Computed values

Within GGA-PBEsol, a 3-atom In cluster on bare cubic TaN(100), distorted (lowest flat-lying form) (remark: a soft, vacancy-free slab, unlike the real crystal) is found to have a shortest In-In distance in the cluster of 3.15 angstrom, a shortest distance to a surface N atom of 2.37 angstrom, an overall charge state of the cluster from Bader charge analysis of 0.21 e, a net spin magnetization of the cluster by Hirshfeld partitioning of 0.0 μ_B and an adhesion energy relative to the free cluster frozen in its supported geometry (positive = bound) of 5.11 eV.
Within r²SCAN+rVV10, a cluster of 2 In atoms on a single layer of 1T-HfS2 (energetically preferred flat adsorption geometry) is found to have a shortest In-In distance in the cluster of 3.84 angstrom, a shortest distance to a surface S atom of 2.82 angstrom, an overall charge state of the cluster from Bader charge analysis of 1.37 e, a net spin magnetization of the cluster by Hirshfeld partitioning of 0.0 μ_B and an adhesion energy relative to the free cluster frozen in its supported geometry (positive = bound) of 3.35 eV.